Crystal; System; Functional; Remark; Nearest-neighbor Ta-Rh distance (shortest) [Å]; Bader charge on the tantalum solute [e]; Segregation-induced normal expansion of the grain boundary, relative to the undecorated boundary [Å]
Ta at the Σ11 (113)[1-10] symmetric tilt grain boundary in fcc Rh; substituting for Rh, 2.78 solute atoms per nm²; r2SCAN meta-GGA; the solute's site lies off the boundary plane; 2.51; 1.62; 0.06